{"compound": "Ir(C2H4)2Cp adsorbed on Ir(211) precovered with 7.7 O per nm²", "system": "1.82 nm² surface supercell", "method": "optB88-vdW//rev-vdW-DF2", "remark": "the same calculation in rev-vdW-DF2 missed its lab check on clean surfaces", "formation energy (against Ir(C2H4)2Cp(g)) [eV]": -2.19}
{"compound": "incoming Al atom adsorbed on Mo(110) with 14.3 Al per nm² already on the surface", "system": "1.75 nm² surface supercell", "method": "RPBE//rev-vdW-DF2", "remark": "the same calculation in rev-vdW-DF2 missed its lab check on clean surfaces", "formation energy, Al(s) reference [eV]": 0.04}
{"compound": "interstitial H near the Ge(111)/GeO2 interface", "system": "5.8 Å into the amorphous GeO2 from interface 1, bonded to 1 O at charge +1, bonded to 1 O at charge -1, Fermi level at the VBM of Ge, against H2 molecules", "method": "HSE06", "remark": "one site in one model; the H stays a proton, with its electrons on the stack's own atoms; not checked against measurements", "E_form(q = 0) [eV]": 1.14}
{"compound": "N_O defect in a-Ga-Zn-O (Ga/Zn = 2/1)", "system": "O site, d(O–Ga) = 1.83, 1.84 Å and d(O–Zn) = 2.02 Å in the pristine structure, EF = E_CBM, chemical potentials from ½N2 and ½O2", "method": "HISS", "remark": "a learned potential made the glass; not checked against measurements, and a related check on crystals missed; a single hole may be bound too weakly; one site in one model", "E_form, charge state 0 [eV]": 4.65}